First-principles data

Task: estimate the r2SCAN result for ZrMn2Zn3 (P4/mmm).
Answer: unit-cell parameter a 3.119 Å, lattice parameter c 9.640 Å, ρ_calc 7.035 g/cm3, average nearest-neighbor distance 2.691 Å, shortest center-to-vertex distance in the Zn coordination polyhedron 2.648 Å and largest Zn–ligand distance in the first coordination shell 3.119 Å

Q: What does PBEsol give for CaC2 (I4/mmm, No. 139) ((001)-plane biaxial strain: +4.5%)?
A: The total (electronic + ionic) dielectric constant is 14.

Task: estimate the WC result for Mg2SnTe4 (I-42m, No. 121) (remark: without LO-TO splitting).
Answer: highest optical phonon frequency at Γ 278 cm⁻¹

Task: estimate the r2SCAN result for Zr2PtNi (P21/m, No. 11).
Answer: unit-cell parameter a 5.395 Å, lattice constant b 4.165 Å, lattice parameter c 6.727 Å, ρ_calc 10.10 g/cm3, average nearest-neighbor distance 2.716 Å and β (conventional cell) 108.5 °

Task: estimate the HSE06+D3 result for MoF6 (P-31m, No. 162) (at 0.5 GPa).
Answer: theoretical band gap 6.0 eV

Task: estimate the r2SCAN+SOC result for MgTiRh4Zn2 (P4/mmm, No. 123) (P4/mmm-ordered, unlike-pair fraction 67%).
Answer: theoretical band gap 0.0 eV

Task: estimate the r2SCAN result for Ca2PdGa3 (Fmmm, No. 69).
Answer: density of electronic states g(E) within roughly 0.4 eV on either side of the Fermi level 0.467 states/eV per atom

Task: estimate the LDA result for PdNiSn2 (P4mm, No. 99) (remark: doubtful: it includes the strain energy of another functional's geometry).
Answer: ΔH_f -0.3 eV atom⁻¹